Simulation summary

One impact of a neutral 5 eV F atom on initially adsorbate-free p(2×2) asymmetric-dimer Si(100) slab with F added at an areal density of 13.5 nm⁻² (θ = 0°, aim point 0.1 Å from the topmost Si atom, impact parameters 1.30 Å to F at 0.8 Å above the top and 1.50 Å to F at 0.6 Å above the top, T = 0 K, depth positive below the host's topmost atom and negative above) was studied in r2SCAN molecular dynamics (remark: the total energy wasn't well conserved; one trajectory, not a mean), where its ΔE$_{pot}$ at 1.2 fs equals -0.34 eV, its ΔE$_{pot}$ at 9.8 fs equals -0.40 eV, its ΔE$_{pot}$ at 18.3 fs equals -0.11 eV, its ΔE$_{pot}$ at 28.9 fs equals 0.55 eV, its ΔE$_{pot}$ at 30.4 fs equals 0.50 eV and its ΔE$_{pot}$ at 41.3 fs equals -0.60 eV. Within r2SCAN molecular dynamics, one impact of a neutral 25 eV Ar atom on rearranged form of amorphous Al2O3 with F (incident along the normal, aimed at a point 0.1 Å from the middle of the widest gap between the top atoms, on a line that passes 0.39 Å from Al 1.4 Å below the top and 1.55 Å from O 0.9 Å below the top, slab at 0 K, depths below the host's highest atom, negative above it) (remark: one trajectory, not a mean; a learned potential made the glass) is found to have a ΔE$_{pot}$ at 1.2 fs of -0.03 eV, a ΔE$_{pot}$ at 7.1 fs of -0.02 eV, a ΔE$_{pot}$ at 13 fs of 0.42 eV, a ΔE$_{pot}$ at 19 fs of 3.29 eV, a ΔE$_{pot}$ at 25.2 fs of 13.52 eV and a ΔE$_{pot}$ at 28.2 fs of 13.39 eV. Within r2SCAN molecular dynamics, the recoil ejection of H from the surface of rearranged form of amorphous HfO2 with F, then modified (added HF: 0.8 per nm²) (kick along the outward normal to the H atom, which has 1 H-O bond to the surface and lies 2.64 Å below the highest atom, 1.19 nm² cell at 0 K, one trajectory after a recoil of 7.959 eV) (remark: a learned potential made the glass) is found to have a ΔE$_{pot}$ at 16.8 fs of 5.53 eV, a ΔE$_{pot}$ at 23.24 fs of 5.85 eV and a ΔE$_{pot}$ at 29.98 fs of 6.04 eV. One impact of a neutral 15 eV Ar atom on clean (100) surface of Si$_{0.5}$Ge$_{0.5}$ with a p(2×2) arrangement of buckled dimers (along the normal, targeting a point 0.1 Å from the highest Si, on a line 0.10 Å from Si 0.9 Å under the top and 1.97 Å from Ge 3.1 Å under the top, slab at 0 K, depths under the host's highest atom (negative = above)) was studied in r2SCAN molecular dynamics (remark: one trajectory, not a mean), where its ΔE$_{pot}$ at 1.3 fs equals -0.02 eV, its ΔE$_{pot}$ at 8.9 fs equals 0.07 eV, its ΔE$_{pot}$ at 16.6 fs equals 0.60 eV, its ΔE$_{pot}$ at 24.6 fs equals 2.57 eV, its ΔE$_{pot}$ at 34.1 fs equals 8.00 eV and its ΔE$_{pot}$ at 36.2 fs equals 7.46 eV. The recoil ejection of Ru from the surface of initially adsorbate-free Ru(0001) slab with O added at an areal density of 1.3 nm⁻² (outward normal kick of 9.393 eV, Ru site with 9 Ru-Ru and 1 Ru-O bonds to the surface, 1.09 Å down from the uppermost atom, 0.76 nm² surface cell at 0 K, one trajectory) was studied in r2SCAN molecular dynamics, where its ΔE$_{pot}$ at 13.97 fs equals 1.31 eV, its ΔE$_{pot}$ at 25.96 fs equals 2.20 eV, its ΔE$_{pot}$ at 41.66 fs equals 3.69 eV, its ΔE$_{pot}$ at 59.2 fs equals 5.13 eV, its ΔE$_{pot}$ at 77.2 fs equals 6.25 eV and its ΔE$_{pot}$ at 101.2 fs equals 7.18 eV. Within r2SCAN molecular dynamics, the recoil ejection of TiO2 from the surface of initially bare TiN(100), then modified (added O: 5.6 per nm²) (kick along the outward normal to the group TiO2 as a whole with ligands that it shared with its neighbours, which has 2 Ti-N and 2 O-Ti bonds to the surface and whose Ti lies 1.04 Å below the highest atom, 0.71 nm² cell at 0 K, one trajectory after a recoil of 16.89 eV) is found to have a ΔE$_{pot}$ at 8.41 fs of 2.31 eV, a ΔE$_{pot}$ at 17.26 fs of 5.25 eV, a ΔE$_{pot}$ at 28.59 fs of 8.05 eV, a ΔE$_{pot}$ at 40.54 fs of 9.87 eV, a ΔE$_{pot}$ at 56.41 fs of 11.74 eV and a ΔE$_{pot}$ at 73.26 fs of 12.69 eV. One impact of a neutral 50 eV Ar atom on clean Mo(110) (incidence: normal, impact parameters: 0.87 Å (first-layer Mo) and 0.84 Å (Mo, 2.1 Å deep), slab temperature: 0 K, depth origin: topmost host atom, positive downward) was studied in r2SCAN molecular dynamics (remark: one trajectory, not a mean), where its ΔE$_{pot}$ at 143.1 fs equals 25.55 eV and its ΔE$_{pot}$ at 437.1 fs equals 13.29 eV. Within r2SCAN molecular dynamics, one impact of a neutral 35 eV Ar atom on bare amorphous InGaZnO4 (incident along the normal, on a line that passes 0.86 Å from O 2.0 Å below the top and 1.02 Å from Zn 2.0 Å below the top, slab at 0 K, depths below the host's highest atom, negative above it) (remark: one trajectory, not a mean; a learned potential made the glass) is found to have a ΔE$_{pot}$ at 274.9 fs of 16.23 eV. One impact of a neutral 50 eV Ar atom on self-standing graphene sheet (0° off-normal, 0 K slab, initial line of flight 1.10 and 1.11 Å from two C atoms of the top layer, depth z positive into the slab from the outermost host atom) was studied in r2SCAN molecular dynamics (remark: one trajectory, not a mean), where its ΔE$_{pot}$ at 30.8 fs equals 27.45 eV, its ΔE$_{pot}$ at 50.4 fs equals 32.84 eV, its ΔE$_{pot}$ at 131.9 fs equals 30.47 eV, its ΔE$_{pot}$ at 224 fs equals 25.51 eV, its ΔE$_{pot}$ at 310.5 fs equals 21.42 eV and its ΔE$_{pot}$ at 355.4 fs equals 20.68 eV. The recoil ejection of Cu from the surface of initially adsorbate-free Cu(111) slab with H added at an areal density of 6.1 nm⁻² (outward normal kick of 5.279 eV, Cu site with 9 Cu-Cu and 2 Cu-H bonds to the surface, 0.94 Å down from the uppermost atom, 0.66 nm² surface cell at 0 K, one trajectory) was studied in r2SCAN molecular dynamics, where its ΔE$_{pot}$ at 134.28 fs equals 4.69 eV and its ΔE$_{pot}$ at 181.59 fs equals 4.66 eV. Within r2SCAN molecular dynamics, the recoil ejection of GaCl from the surface of GaAs (110) (bare starting surface, added chlorine coverage 3.0 nm⁻²) (one trajectory at a recoil energy of 5.882 eV, collective outward-normal kick to GaCl including bridging ligands, 3 Ga-As and 1 Cl-Ga surface bonds, Ga 1.91 Å below the highest atom, 1.35 nm² cell, 0 K) is found to have a ΔE$_{pot}$ at 232.96 fs of 4.17 eV. One impact of a neutral 25 eV Ar atom on F-exchanged α-quartz SiO$_{2}$(0001) (9.7 geminal silanols per nm², 6.3 OH→F exchanges per nm²) (incident along the normal, aimed at a point 0.1 Å from the highest Si atom, on a line that passes 1.10 Å from F 0.1 Å above the top and 1.50 Å from O 0.4 Å below the top, slab at 0 K, depths below the host's highest atom, negative above it) was studied in r2SCAN molecular dynamics (remark: the total energy wasn't well conserved; one trajectory, not a mean), where its ΔE$_{pot}$ at 1.2 fs equals -0.02 eV, its ΔE$_{pot}$ at 7.1 fs equals 0.12 eV, its ΔE$_{pot}$ at 13 fs equals 1.46 eV, its ΔE$_{pot}$ at 20.4 fs equals 7.07 eV, its ΔE$_{pot}$ at 30.4 fs equals 8.91 eV and its ΔE$_{pot}$ at 54.1 fs equals 14.11 eV. The recoil ejection of N from the surface of β polymorph of Si$_{3}$N$_{4}$ with 6.0 NH$_{2}$ and 6.0 NH per nm² on its (0001) facet (outward normal impulse on the nitrogen atom, bound to the surface via 3 silicon neighbors and recessed 2.10 Å from the highest atom, recoil energy 13.11 eV, one trajectory in a 1.50 nm² cell at 0 K) was studied in r2SCAN molecular dynamics, where its ΔE$_{pot}$ at 136.35 fs equals 11.27 eV, its ΔE$_{pot}$ at 167.79 fs equals 11.03 eV and its ΔE$_{pot}$ at 197.65 fs equals 10.78 eV.